Simulation summary

[r²SCAN] Pt6Pd5Ga intermetallic (Immm, No. 71), (001) face, 17.5 Å thin film: computed electronic band gap = 0.00 eV
[rMGGAC] Co5Pt3Pd2 (P4/mmm): mean density of states in a window of roughly ±0.4 eV centred on EF = 0.845 states/eV per atom, spin polarisation of the electronic states near the Fermi level = -65.87 %, maximum spin magnetic moment on a single atom = 2.227 Bohr magnetons